hydroxylated (0001) surface of wurtzite ZnO with 5.6 bridging OH groups per nm², C atom (in C4H10Ga; bonded to 2 H, C and Ga; one of 2 alike) of the adsorbed product of the step O-H* + GaEt3 → O-GaEt2* + C2H6, adsorbate coverage of 0.92 per nm² / r2SCAN on r2SCAN+rVV10 geometries (remark: the slab has an unscreened polarization field; the product may have lower forms) / Q_Bader of C (ground state) -0.30 e / QTAIM charge of C in the presence of the core hole, including the hole's charge -1.16 e / increase in the adsorbate's Bader electron population with the core hole (an overestimate of the charge transfer) 0.16 / range of initial-state C 1s core-level shifts among like atoms (max − min) 0.08 eV
one In atom on free-standing monolayer 1H-MoS2 with a vacancy of one Mo and three of its S neighbours (cut from the upper face), where it lands from above / r2SCAN+rVV10 / QB(In) 0.57 e / Hirshfeld spin population of In, N↑ − N↓ 0.05 μB / total spin moment M_tot 1 μB / distance of closest approach between In and Mo atoms 3.24 Å
W in place of one Al atom in the top plane of the Al-terminated θ-CuAl2(001) surface / r2SCAN+rVV10 on rescaled rev-vdW-DF2 geometries (remark: the same calculation in rev-vdW-DF2 missed its lab check on pure metals) / E_f(W_Al) with respect to solid W and Al 1.97 eV / segregation energy E_seg with respect to the same type of site at a depth of 4.7 Å (negative if this site is favoured) 0.78 eV
unsupported (001) nanosheet comprising 2 cationic layers of t-HfO₂ (P42/nmc), indices w.r.t. 3.6×3.6×5.2 Å cell, O swapped for 2 F on both sides, 2× per side per 25 Å² / HSE06 on r2SCAN+rVV10 geometries (remark: not checked against measurements) / ΔE_bulk of the parent phase relative to the m-phase (P21/c) 154.7 meV per cation